LAK on r2SCAN geometries predicts that a Ga atom (neighbours O at 1.86, 1.90, 1.92, 1.97 and 2.19 Å; nearest metal Ga at 2.75 Å; 4.51 Å from the defect) at an O vacancy holding one H (charge 0; as H on metal; the missing O was bonded to 2 Ga and 1 Zn; nearest metals Ga at 1.7 Å, Ga at 1.8 Å, Zn at 2.0 Å, Zn at 3.8 Å and In at 3.8 Å) in amorphous InGaZnO4 (remark: a learned potential made the glass; it may ionize in a larger cell; this form is never the stable one in HSE06) has a net s spin on the atom (in its PAW sphere) of 0.002 electrons, a net p spin on the atom (in its PAW sphere) of 0.001 electrons and a net d spin on the atom (in its PAW sphere) of 0.001 electrons.